Calculated properties

monoclinic barium pyroborate (Ba₂B₂O₅) in No. 14
functional: r²SCAN
hole mass (along c): 5.0 m_e
hole mass (along b): 9.3 m_e
hole mass (normal to the bc plane): 37 m_e